Task: estimate the DD-PBE0 on HSE06 geometries result for Mo at an interstitial site (Moᵢ) in GaN (charge +2, spin 1, about Cs symmetry, nucleus: Mo with 6 N at 2.08 to 2.43 Å and 5 Ga at 2.31 to 2.69 Å, part of the defect and with the most spin) (remark: transition-metal guests' couplings missed their lab check; the orbital term is left out, and may be large).
Answer: isotropic hyperfine coupling constant a_iso of ⁹⁵Mo 74.7 MHz and molybdenum-95 axial hyperfine coupling b (A∥ = a + 2b) -11.2 MHz

Q: What does PBEsol on HSE06 geometries give for Mg on In's site next to Mo on In's site in bixbyite In2O3 (Ia-3) (charge +1, spin 1/2, on the In site with 6 O at a mean 2.18 Å and the In site with 6 O at a mean 2.19 Å, about C1 symmetry, nucleus: Mo with 6 O at 1.81 to 2.20 Å, part of the defect and with the most spin) (remark: transition-metal guests' couplings missed their lab check; the orbital term is left out, and may be large)?
A: The isotropic hyperfine coupling constant a_iso of ⁹⁵Mo is 47.3 MHz and the molybdenum-95 axial hyperfine coupling b (A∥ = a + 2b) is 28.2 MHz.

Task: estimate the PBEsol on HSE06 geometries result for Mo on Ga's site in β-Ga2O3 (C2/m) (charge 0, spin 3/2, on the Ga site with 6 O at a mean 2.00 Å, about Cs symmetry, nucleus: Mo with 6 O at 2.06 to 2.13 Å, part of the defect and with the most spin) (remark: transition-metal guests' couplings missed their lab check; the orbital term is left out, and may be large).
Answer: isotropic hyperfine coupling constant a_iso of ⁹⁵Mo 56.7 MHz and molybdenum-95 axial hyperfine coupling b (A∥ = a + 2b) 1.06 MHz